Computed values

Calculations on a sheet of CoCl2 (+2% uniaxial strain along a shortest lattice vector) with DFT (PBE) yield a ⟨d_NN⟩ of 2.427 angstrom, a thickness between the outermost atoms of 2.637 angstrom, a minimum distance from Cl to its nearest neighbors of 2.427 angstrom, a maximum first-shell Cl–neighbour separation r_max of 2.457 angstrom and an in-plane transverse strain of -0.874 %.
Calculations on ordered Si0.125Ge0.875 in P3m1 (-4.5% [0001] uniaxial strain, lateral dimensions fixed) with DFT (PBEsol) yield a ⟨d_NN⟩ of 2.388 angstrom, a minimum distance from Si to its nearest neighbors of 2.341 angstrom and a maximum first-shell Si–neighbour separation r_max of 2.403 angstrom.
Calculations on a free-standing 2D crystal of vanadium disulfide (at the lattice parameters of TaS2) with DFT (PBEsol) yield a ⟨d_NN⟩ of 2.374 angstrom, a thickness between the outermost atoms of 2.785 angstrom and an avg. NN distance at the V site (6 neighbors) of 2.374 angstrom.
Calculations on TiTaNbC3 in Pm (under +1.5% shear between [001] and [100]) with r2SCAN meta-GGA yield a ⟨d_NN⟩ of 2.196 angstrom, a minimum distance from Ti to its nearest neighbors of 2.183 angstrom and a maximum first-shell Ti–neighbour separation r_max of 2.241 angstrom.